{"formula": "gas-phase dissociative electron attachment e⁻ + Cu(Me-amd)2 → Cu(Me-amd) + Me-amd⁻", "case": "Me-amd: N,N'-dimethylacetamidinato", "xc": "PBE0-D3(BJ)//ωB97X-D3(BJ)", "remark": "not checked against measurements", "thermochemical threshold energy at 0 K [eV]": 1.36}
{"formula": "gas-phase dissociative ionization e⁻ + YEt2(OH) → YEt(OH)⁺ (rearranged) + C2H5 + 2 e⁻", "xc": "B2GP-PLYP-D3(BJ)//ωB97X-D3(BJ)", "remark": "not checked against measurements", "thermochemical threshold energy at 0 K [eV]": 8.00}